crystal  case  theory  remark  result
amorphous InGaZnO4  O atom (bonded to 3 In, 1 Ga and 1 Zn; 2.48 Å from the defect) at an O vacancy holding one H (charge +1; as H on metal; the missing O was bonded to 1 In, 1 Ga and 2 Zn; nearest metals Ga at 2.0 Å, Zn at 2.2 Å, Zn at 2.4 Å, In at 3.0 Å and Ga at 3.1 Å)  LAK on r2SCAN geometries  such values missed their lab check; a learned potential made the glass  ¹⁷O quadrupole coupling constant (C_Q) 2.20 MHz
amorphous 1:3:6 indium-gallium-zinc oxide  O atom (bonded to 3 Zn; 2.89 Å from the defect) at an O vacancy (charge 0; the missing O was bonded to 1 Ga and 3 Zn; nearest metals Zn at 1.5 Å, Ga at 1.5 Å, Zn at 2.0 Å, Zn at 2.3 Å and Zn at 3.4 Å)  DFT (r2SCAN)  such values missed their lab check; a learned potential made the glass  ¹⁷O quadrupole coupling constant (C_Q) 2.83 MHz; quadrupolar asymmetry parameter η<sub>Q</sub> 0.49